Se-Ge-As glass (34 at.% Ge and 30 at.% As, balance Se); r2SCAN+rVV10 (remark: a learned potential made the glass); dens. 4.710 g/cm^3; tensile modulus 27.938 GPa; ⟨CN⟩ 2.990; average bond length d_avg 2.454 Å; energy of formation ΔEf -0.049 eV atom⁻¹
Ge-Ti-O glass (cation ratio Ge:Ti = 51:49); r2SCAN+rVV10 (remark: a learned potential made the glass); dielectric constant (electronic part) 3.79; ε(0) 12.0
silicon strontium oxide glass (Si0.88Sr0.12O1.88); HSE06 (remark: a learned potential made the glass); calculated Eg (with band tails) 5.815 eV
Te-Ag glass (11 at.% Ag, balance Te); r2SCAN+rVV10 (remark: a learned potential made the glass); harmonic specific heat at 500 K 0.198 kJ/(kg K); harmonic specific heat at 600 K 0.198 kJ/(kg K)
titanium niobium oxide glass (Ti0.56Nb0.44O2.22); r2SCAN+rVV10 (remark: a learned potential made the glass; this method failed its lab check; its conductivities tend to be low); harmonic Allen-Feldman heat conductivity at room temperature 0.933 W/(m K); heat diffusivity at room temperature 0.394 mm²/s
amorphous Al₀.₃Mg₀.₂₈Si₀.₂₇Zr₀.₁₅O₀.₆₃N₀.₆₃; r2SCAN+rVV10 (remark: a learned potential made the glass); harmonic specific heat at 500 K 0.854 kJ/(kg K); harmonic specific heat at 600 K 0.899 kJ/(kg K)
Si2N2O glass, point defect Pt_{Si}, mean over sites; r2SCAN (remark: the same calculation in HSE06 failed its lab check in oxides; a learned potential made the glass); donor level (1+/0) above Ev 0.07 eV; acceptor level (0/1-) above Ev 1.13 eV; double acceptor level (1-/2-) above Ev 2.00 eV
IGTO glass (Sn:In:Ga = 55:35:10); r2SCAN+rVV10 (remark: a learned potential made the glass); dens. 6.534 g/cm^3; tensile modulus 116.526 GPa; average cation coordination number 5.710; average bond length d_avg 2.084 Å; energy of formation ΔEf -1.784 eV atom⁻¹
tantalum titanium germanium hafnium oxide glass (Ta0.67Ti0.13Ge0.12Hf0.08O2.335); r2SCAN+rVV10 (remark: a learned potential made the glass; this method failed its lab check; its conductivities tend to be low); harmonic Allen-Feldman heat conductivity at room temperature 0.703 W/(m K); heat diffusivity at room temperature 0.309 mm²/s
Se-Ge-Sb glass (13 at.% Ge and 7 at.% Sb, balance Se); r2SCAN+rVV10 (remark: a learned potential made the glass; its conductivities tend to be high); 300 K min. thermal conductivity (Cahill-Pohl) 0.24 W/(m K); glass-limit thermal conductivity from Cahill's formula for T ≫ ΘD 0.25 W/(m K); longitudinal acoustic velocity 2.10 km s⁻¹; transverse speed of sound 1.13 km s⁻¹
aluminum silicon titanium oxide glass (Al0.68Si0.26Ti0.06O1.66); a learned potential; dens. 2.755 g/cm^3; number density (ρN) 80.116 atoms/nm³; average cation coordination number 4.363
Se-Ge-Te-Sb glass (27 at.% Ge, 10 at.% Te and 7 at.% Sb, balance Se); r2SCAN with HSE06's shift (remark: a learned potential made the glass; this method failed a lab check: Tauc gap, between like materials); calculated Tauc gap 1.311 eV